PET-OMat-S+D3(BJ) (machine-learned potential) predicts that Bi2O2Se (I4/mmm) (uniaxially strained by -2.4% along [001], zero transverse strain) has a lowest optical phonon at the zone centre (negative if imaginary) of 71.37 cm⁻¹.
r²SCAN+rVV10 predicts that W3Ta (P2/m) has a density of states within about 0.2 eV of the Fermi level of 0.317 states/eV per atom and a mean Fermi velocity of 7.942 10⁵ m/s.
HSEsol predicts that rhombohedral perovskite AlBiO3 (uniaxially strained by +2.4% along [0001]) has a computed band gap of 4.2 eV.
PBEsol predicts that AlGa3O6 (R3) (uniaxially strained by +3.6% along [11-20], zero transverse strain) has a mean distance to the nearest neighbour of 1.924 Å, a shortest distance from O to its first shell of neighbours of 1.890 Å and a longest distance from O to its first shell of neighbours of 2.156 Å.
WC gives rock-salt ZnTe a density of states within about 0.2 eV of the Fermi level of 0.446 states/eV per atom and a mean Fermi velocity of 6.497 10⁵ m/s.
HSE06 predicts that SnVS4 (P2/m) (remark: not the ground state) has a largest spin moment on one atom of 1.153 μB.
PET-MAD-S 1.6 (machine-learned potential) predicts that HfN (F-43m) (P = 5 GPa) has an enthalpy relative to the P63/mmc structure of 344.2 meV/atom.
PBEsol predicts that TiZrO4 (Cm) (+1.2% (010) biaxial strain) has an energy relative to the unstrained cell of 3.472 meV/atom and a mean in-plane stress, positive in tension of 3.533 GPa.